Formula; Symmetry; Theory; Net magnetic moment [μB/atom]
Cs2CaBr4; No. 55; r2SCAN+rVV10; 0.00
CaMg3Te4; No. 31; HSEsol; 0.00